## orthorhombic RbVO3(010) slab [Pbcm, orthorhombic], thickness t = 5.7 Å
mBEEF results
remark: doubtful: it includes the strain energy of another functional's geometry
surface energy σ: 0.3 J m-2

## Fe2Co5Ni [I4/mmm], neutral Ni vacancy, 32-atom cell, from the pure elements
TM results
remark: doubtful: it includes the strain energy of another functional's geometry
energy of formation: 2.4 eV

## α-MoB2 [P6/mmm], Nb substituting for Mo, 25% Nb
HSE06 results
N(E) within ~0.4 eV of E_F: 0.347 states/eV per atom

## Nb2W2Mo [Fmm2], (110) surface, 7.8 Å film
PBEsol results
N(E) within ~0.2 eV of E_F: 0.941 states/eV per atom

## tetragonal Ta2NbO6 [P42/mnm, tetragonal], V_{Ta}[0] defect, 36 atoms per supercell
MS-B86bl results
N(E) within ~0.4 eV of E_F: 0.247 states/eV per atom

## HfV3O8 [Cm]
r2SCAN+D3(BJ) results
N(E) within ~0.4 eV of E_F: 0.231 states/eV per atom
spin polarisation of the electronic states near the Fermi level: 99.89 %
largest local magnetic moment (spin contribution): 1.105 μ_B

## orthorhombic Sc2SbBi(100) slab [Pbcm, orthorhombic], thickness t = 8.3 Å
optB88-vdW results
work function Φ: 4.3 eV

## gamma-MnO2(001) slab [C2/m, monoclinic], thickness t = 15.0 Å
HSE06 results
remark: not the ground state
surface energy σ: 0.9 J m-2

## tetragonal VRh4Pt4(110) slab [I4/mmm, tetragonal], thickness t = 5.8 Å
r²SCAN results
surface energy σ: 2.1 J m-2

## tetragonal VTaNbC3(110) slab [I4mm, tetragonal], thickness t = 6.5 Å
r²SCAN results
N(E) within ~0.2 eV of E_F: 0.488 states/eV per atom

## beta-PbO [Pbcm]
MVS results
CBM effective mass: 0.36 m_e

## tetragonal Sr2IrZn7 [P-4m2, tetragonal], V_{Sr}[0] defect, 30-atom supercell, referenced to the pure elements
PET-MAD-S 1.6 (machine-learned potential) results
remark: doubtful: it relaxed to a cell whose proportions differ from the given one's by over 8%
energy of formation: 3.0 eV

## hexagonal Ru7Co [P-6m2, hexagonal], Fe_{Ru} defect (site 4 of 4), x_Fe = 3.57%
PBEsol results
unit-cell parameter a: 2.672 Å
lattice parameter c: 16.72 Å
doped-site bond distance d_avg, averaged over the 12 nearest neighbours: 2.603 Å
change in average atomic volume: -0.605 %

## rhombohedral Hf2AlN [R-3m, rhombohedral], Al_{i}[0] defect, 28 atoms per supercell
PBEsol results
N(E) within ~0.4 eV of E_F: 0.423 states/eV per atom

## Sc4TiAs5, (100) film, roughly 8 Å in thickness, corresponding to a {310} face of the cubic parent
r²SCAN results
work function Φ: 4.0 eV

## monoclinic AlGa3N3P [Pm, monoclinic]
LDA results
remark: doubtful: it includes the strain energy of another functional's geometry
enthalpy of mixing ΔH_mix from the Pm end members Al4N3P and Ga4N3P: 32.16 meV atom⁻¹

## hexagonal Zr2Ge(10-10) slab [P-62m, hexagonal], thickness t = 12.8 Å
PET-OMAD-S (machine-learned potential) results
surface energy σ: 1.8 J m-2

## CdSnAsSb [I212121]
PBEsol results
calculated energy gap between occupied and unoccupied states: 0.000 eV

## tetragonal YTaO4(100) slab [I41md, tetragonal], thickness t = 10.4 Å
vdW-DF-cx results
E_vac − E_CBM: 3.7 eV

## orthorhombic Ag2Se(010) slab [Pnma, orthorhombic], thickness t = 4.8 Å
PBEsol results
surface energy σ: 0.4 J m-2

## tetragonal Mg4Au3Ge [P4/mmm, tetragonal]
r²SCAN results
remark: doubtful
N(E) within ~0.4 eV of E_F: 0.257 states/eV per atom

## TiNb4 [C2/m], (100) surface, 13.4 Å film
HSE06 results
remark: doubtful: it includes the strain energy of another functional's geometry
surface energy σ: 2.5 J m-2

## orthorhombic AuCu6Ga [Amm2, orthorhombic]
BEEF-vdW results
N(E) within ~0.4 eV of E_F: 0.275 states/eV per atom

## karrooite (MgTi2O5), W_{Mg} defect, site fraction 1/6
HSE06 results
calculated largest gap near E_F: 3.243 eV
calculated energy gap between occupied and unoccupied states: 0.304 eV
total spin moment m_s of the cell: 4 μ_B
lab value: undoped MgTi2O5 (pseudobrookite, Cmcm): band gap = 3.4 eV